First-principles data

| Compound | Space group | System | Functional | Remark | Result |
|---|---|---|---|---|---|
| rutile tin dioxide | - | interstitial Mg atom, defects of charge +2 at 1×10²⁰ cm⁻³, no scattering by free electrons or holes, mean over crystal directions | r2SCAN + T-matrix and Boltzmann transport | this method missed its lab check on dopants that give free carriers; the defect's scattering is probably a little low | κL (300 K, massless defect, IFC perturbation only) 32.4 W/mK |
| zinc-blende boron phosphide | - | Cr-on-B substitution, -1 charge state, 1 × 10²⁰ defects per cm³, excluding phonon scattering by free carriers | r2SCAN + T-matrix and Boltzmann transport | this method missed its lab check on dopants that give free carriers | lattice thermal conductivity at 300 K with defect scattering from the mass difference only 215 W/mK; lattice thermal conductivity at 300 K with defect scattering from force-constant changes only 238 W/mK |
| β-Ga2O3 | C2/m | Mo on Ga's site, tetrahedral Ga site, charge +1, 2 unpaired electrons, no free-carrier scattering, 1e20 defects/cm³, averaged over directions | r2SCAN + T-matrix and Boltzmann transport | this method missed its lab check on dopants that give free carriers; the defect's scattering is probably a little low; leaves out scattering by the defect's spin or reorientation | lattice thermal conductivity at 300 K with a boundary scattering length of 20 nm 5.30 W/mK; lattice thermal conductivity at 300 K with a boundary scattering length of 100 nm 7.75 W/mK; lattice thermal conductivity at 300 K with a boundary scattering length of 1000 nm 10.7 W/mK |
| wurtzite zinc oxide | P6_3mc | N-on-O substitution, neutral spin-1/2 center, direction-averaged | HSE06 (partly with r2SCAN force constants) + T-matrix and Boltzmann transport | the same calculation in r2SCAN missed its lab check; leaves out scattering by the defect's spin or reorientation; the change in the bonds probably reaches beyond the atoms calculated | κL at 300 K with 1 × 10¹⁷ defects/cm³ 54.1 W/mK; lattice thermal conductivity (LTC) with 1 × 10^18 defects/cm^3 at T = 300 K 53.8 W/mK; phonon contribution to the thermal conductivity at 300 K with 1 × 10¹⁹ defects per cm³ 51.0 W/mK; κL at 300 K with 1 × 10²⁰ defects/cm³ 36.8 W/mK; κL at 300 K with 1 × 10²¹ defects/cm³ 15.0 W/mK |
| 4H-silicon carbide | P6_3mc | Cr-on-C substitution, 1 × 10²⁰ cm⁻³ neutral defects at C k sites of the 4H polytype, 2 unpaired electrons each, off-site Cr after relaxation (similar to a vacancy–interstitial pair), isotropic average | r2SCAN + T-matrix and Boltzmann transport | this method missed its lab check; leaves out scattering by the defect's spin or reorientation | lattice thermal conductivity at 300 K with defect scattering from the mass difference only 248 W/mK; lattice thermal conductivity at 300 K with defect scattering from force-constant changes only 190 W/mK |
| monoclinic HfO2 | P21/c | Cr on Hf's site, charge -1, 3 unpaired electrons, no free-carrier scattering, averaged over directions | HSE06 (partly with r2SCAN force constants) + T-matrix and Boltzmann transport | the same calculation in r2SCAN missed its lab check on dopants that give free carriers; the defect's scattering is probably a little low; leaves out scattering by the defect's spin or reorientation; the host's anharmonic force constants fit less well than usual | κL at 300 K with 1 × 10¹⁷ defects/cm³ 13.1 W/mK; lattice thermal conductivity (LTC) with 1 × 10^18 defects/cm^3 at T = 300 K 13.0 W/mK; phonon contribution to the thermal conductivity at 300 K with 1 × 10¹⁹ defects per cm³ 12.9 W/mK; κL at 300 K with 1 × 10²⁰ defects/cm³ 11.9 W/mK; κL at 300 K with 1 × 10²¹ defects/cm³ 7.95 W/mK |
| zinc-blende ZnSe | F-43m | As on Se's site, charge -1, no free-carrier scattering, 1e20 defects/cm³ | r2SCAN + T-matrix and Boltzmann transport | this method missed its lab check on dopants that give free carriers; the defect's scattering is probably a little low; the change in the bonds probably reaches beyond the atoms calculated | lattice thermal conductivity at 300 K with defect scattering from force-constant changes only 17.2 W/mK |
| wurtzite GaN | P63mc | Bi on Ga's site, charge +2, no free-carrier scattering, 1e20 defects/cm³, averaged over directions | PBEsol (partly with r2SCAN force constants) + T-matrix and Boltzmann transport | the same calculation in r2SCAN missed its lab check on dopants that give free carriers; the defect's scattering is probably a little low; from a small supercell, whose images affect the defect strongly | lattice thermal conductivity at 300 K with defect scattering from force-constant changes only 156 W/mK |
| cubic aluminum antimonide (AlSb) | F-43m | interstitial H atom, +1 charge state, 1 × 10²⁰ defects per cm³, excluding phonon scattering by free carriers | r2SCAN + T-matrix and Boltzmann transport | this method missed its lab check on dopants that give free carriers; the defect's scattering is probably a little low; rough, as an atom is too loosely held to be harmonic | κL (300 K, massless defect, IFC perturbation only) 38.6 W/mK |
| B1 magnesium oxide | - | interstitial Cu atom, 1 × 10²⁰ cm⁻³ defects in the +2 charge state, 1 unpaired electron each, excluding scattering by free carriers | PBEsol (partly with r2SCAN force constants) + T-matrix and Boltzmann transport | the same calculation in r2SCAN missed its lab check on dopants that give free carriers; the defect's scattering is probably a little low; leaves out scattering by the defect's spin or reorientation; may not be converged in the phonon mesh; rough, as an atom is too loosely held to be harmonic; sensitive to a small gap between the defect's levels | lattice thermal conductivity at 300 K with a boundary scattering length of 20 nm 14.1 W/mK; lattice thermal conductivity at 300 K with a boundary scattering length of 100 nm 20.1 W/mK; lattice thermal conductivity at 300 K with a boundary scattering length of 1000 nm 24.5 W/mK |
| bixbyite indium(III) oxide | - | Ba-on-In substitution, indium site of S6 point symmetry, charge q = -1, scattering from mobile carriers omitted | PBEsol (partly with r2SCAN force constants) + T-matrix and Boltzmann transport | the same calculation in r2SCAN missed its lab check on dopants that give free carriers; the defect's scattering is probably a little low; rough, as an atom is too loosely held to be harmonic | κL at 300 K with 1 × 10¹⁷ defects/cm³ 12.8 W/mK; lattice thermal conductivity (LTC) with 1 × 10^18 defects/cm^3 at T = 300 K 12.6 W/mK; phonon contribution to the thermal conductivity at 300 K with 1 × 10¹⁹ defects per cm³ 11.7 W/mK; κL at 300 K with 1 × 10²⁰ defects/cm³ 9.12 W/mK; κL at 300 K with 1 × 10²¹ defects/cm³ 4.93 W/mK |
| rhombohedral indium gallium zinc oxide (ZnInGaO4) | R3m | Li-on-In substitution, ordered model, q = -2, n_def = 1×10²⁰ cm⁻³, without phonon-carrier scattering | PBEsol (partly with r2SCAN force constants) + T-matrix and Boltzmann transport | the same calculation in r2SCAN missed its lab check on dopants that give free carriers; the defect's scattering is probably a little low; the real, disordered material conducts heat much less well; rough, as an atom is too loosely held to be harmonic | c-axis lattice thermal conductivity κL at 300 K 14.4 W/mK |